Calculated properties

Compound	System	Functional	Remark	ΔE_ads relative to the clean surface (positive = weaker adsorption) [eV]
SiH3SiHSiH3 adsorbed on Ni-terminated δ-Ni2Si(100) (axes b < a < c) precovered with 2.9 PF3 per nm²	1.05 nm² cell	rev-vdW-DF2	this method missed its lab check on clean surfaces; the layer rearranges into a higher form than its reference, and a lower one may exist; an adsorbate has partly split; a bond is so stretched that an adsorbate may be little more than its pieces; an adsorbed state may be short-lived	0.89
CH3CH2I* on Ir(111) at an acac precoverage of 3.1 nm⁻²	1.61 nm² cell, acac: acetylacetonate	r2SCAN+rVV10//rev-vdW-DF2	the same calculation in rev-vdW-DF2 missed its lab check on clean surfaces; the layer has a lower arrangement that the search missed; the search may have missed a lower arrangement of the layer; the clean surface's cell may differ in width; it binds differently on the clean surface	1.00
CH3CH2I adsorbed on the (111) face of rhodium after preadsorption of 1.9 C5H4CH3 groups per nm²	1.57 nm² cell	r2SCAN+rVV10//rev-vdW-DF2	the same calculation in rev-vdW-DF2 missed its lab check on clean surfaces; the slab's lower magnetic state isn't used; the clean surface's cell may differ in width	0.21
SiH4 adsorbate on the Si-terminated (111) surface of CoSi2 precovered with 3.4 C₂H₅C₅H₄ per nm²	1.49 nm² cell	optB88-vdW//rev-vdW-DF2	the same calculation in rev-vdW-DF2 missed its lab check on clean surfaces; the layer has a lower arrangement that the search missed; the clean surface's cell may differ in width	-0.08
SiH2I adsorbed on the F-precovered (14.5 nm⁻²), Si-terminated (112) surface of tetragonal WSi2	1.24 nm² cell	rev-vdW-DF2	this method missed its lab check on clean surfaces; the surface itself rearranges; the layer rearranges into a lower form than its reference; an adsorbed state may be short-lived; the layer has a lower arrangement that the search missed; may include a further rebuilding of the surface	1.18
SiH3SiH2SiH2 coadsorbed with a pre-existing Cp adlayer (1.9 per nm²) on Co/Si-terminated CoSi(100)	1.56 nm² cell	RPBE//rev-vdW-DF2	the same calculation in rev-vdW-DF2 missed its lab check on clean surfaces; an adsorbate has partly split; an adsorbed state may be short-lived; the clean surface was searched harder than the layer; the clean surface's cell may differ in width	0.56
TiCpCl3 adsorbed on Al-terminated Al3Ti(110) precovered with 7.1 CH3 per nm²	1.4 nm² cell	r2SCAN+rVV10//rev-vdW-DF2	the same calculation in rev-vdW-DF2 missed its lab check on clean surfaces; an adsorbed state may be short-lived; may include the slab's own magnetism; the layer has a lower arrangement that the search missed; the layer is metastable; it binds differently on the clean surface	0.62
HCO adsorbed on Mo(110) precovered with 2.3 (EtCp) per nm²	1.75 nm² cell	rev-vdW-DF2	this method missed its lab check on clean surfaces; the clean surface's cell may differ in width	0.18
Al(CH3)2Cl coadsorbed with a pre-existing Cp adlayer (3.0 per nm²) on Al/Sc-terminated Al3Sc(111)	2.03 nm² cell	rev-vdW-DF2	this method missed its lab check on clean surfaces; the surface itself rearranges; an adsorbed state may be short-lived; may include a further rebuilding of the surface; the clean surface's cell may differ in width	0.54
SiHCl3 adsorbed on Si-terminated C54-TiSi2(111) precovered with 3.9 (Cp) per nm²	1.82 nm² cell	RPBE//rev-vdW-DF2	the same calculation in rev-vdW-DF2 missed its lab check on clean surfaces; a pose with a barely broken bond is lower; an adsorbed state may be short-lived; the layer has a lower arrangement that the search missed; the clean surface's cell may differ in width	0.05
RuO(CH2CHCHCH2) adsorbed on Ru(10-15) with an O precoverage of 8.9 nm⁻²	1.35 nm² cell	rev-vdW-DF2	this method missed its lab check on clean surfaces; the layer rearranges into a higher form than its reference, and a lower one may exist; a bond is so stretched that an adsorbate may be little more than its pieces; the search may have missed a lower arrangement of the layer	2.28
SiH3N(CH3)2/Si-terminated Mo3Si(110) with an Cl precoverage of 8.9 nm⁻²	1.35 nm² cell	RPBE//rev-vdW-DF2	the same calculation in rev-vdW-DF2 missed its lab check on clean surfaces; it binds differently on the clean surface	1.22
Cu(dmap)2 adsorbed on Al-terminated θ-CuAl2(001) precovered with 10.9 O per nm²	1.83 nm² cell, dmap: 1-dimethylamino-2-propoxide	RPBE//rev-vdW-DF2	the same calculation in rev-vdW-DF2 missed its lab check on clean surfaces; the surface itself rearranges; the layer rearranges into a higher form than its reference, and a lower one may exist; an adsorbed state may be short-lived; it may split as it lands; a bond is so stretched that an adsorbate may be little more than its pieces; the layer has a lower arrangement that the search missed; the clean surface was searched harder than the layer; it binds differently on the clean surface	0.95
Al(CH3)2/Al-terminated RuAl(100) with an F precoverage of 14.9 nm⁻²	1.07 nm² cell	rev-vdW-DF2	this method missed its lab check on clean surfaces; the surface itself rearranges; it binds differently on the clean surface	-1.88
AlH(CH3) on NiAl(110) with mixed Al/Ni termination and a Me-amd precoverage of 3.0 per nm²	1.64 nm² cell, Me-amd: N,N'-dimethylacetamidinate	optB88-vdW//rev-vdW-DF2	the same calculation in rev-vdW-DF2 missed its lab check on clean surfaces; the clean surface's cell may differ in width	0.03
SiH3SiHSiH3 adsorbed on Si-terminated tetragonal MoSi2(112) precovered with 1.8 C6H6 per nm²	1.65 nm² cell	r2SCAN+rVV10//rev-vdW-DF2	the same calculation in rev-vdW-DF2 missed its lab check on clean surfaces; the clean surface's cell may differ in width	0.20
SiHCl3 adsorbed on Ni/Si-terminated NiSi(111) precovered with 1.9 acac per nm²	1.54 nm² cell, acac: acetylacetonate	RPBE//rev-vdW-DF2	the same calculation in rev-vdW-DF2 missed its lab check on clean surfaces; the clean surface's cell may differ in width	0.11
Si3H8 on IrSi(011) (axes b < a < c), Si termination, precovered with 8.9 Cl per nm²	1.57 nm² cell	RPBE//rev-vdW-DF2	the same calculation in rev-vdW-DF2 missed its lab check on clean surfaces; an adsorbed state may be short-lived; it may split as it lands; it binds differently on the clean surface	-0.17
Al(C2H5)3/Al-terminated Al3Ta(110) with an F precoverage of 15.1 nm⁻²	1.4 nm² cell	optB88-vdW//rev-vdW-DF2	the same calculation in rev-vdW-DF2 missed its lab check on clean surfaces; the surface itself rearranges; an adsorbed state may be short-lived; it may split as it lands; the layer has a lower arrangement that the search missed; the search may have missed a lower arrangement of the layer; may include a further rebuilding of the surface; it binds differently on the clean surface	0.13